Simulation summary

Compound, Symmetry, System, Functional, Remark, Density of states within about 0.4 eV of the Fermi energy [states/eV per atom]
Ba3HfNb2O9, P4/mmm, "neutral Ba vacancy (site 2 of 2), 30-atom cell", GGA-PBEsol, "doubtful: the average over energy may be far from the value at the Fermi level itself, and can even change the other way", 0.166
TaSiC2, P63mc, "Ga substituting for Si, 1 in 8", r²SCAN, -, 0.291
GeSi₇, No. 146, "C at the Ge position, substituted fraction x = 1/4", GGA-PBEsol, -, 0.160
MoV₄Ta, No. 216, -, rev-vdW-DF2, "doubtful: the average over energy may be far from the value at the Fermi level itself, and can even change the other way", 0.698